1. MgTe₇Zn₆ (R3m, no. 160), ε_biax = +2.25% in the (112̄0) plane, all other strains zero: PBEsol hole mass (harmonic mean over directions) 0.197 m_e, energy relative to the unstrained cell 9.297 meV/atom, mean in-plane stress, positive in tension 2.308 GPa
2. Ca₃GeO₅ (P4̄3m, no. 215), ε_biax = -1.5% in the (001) plane, all other strains zero: vdW-DF2 computed band gap 2.35 eV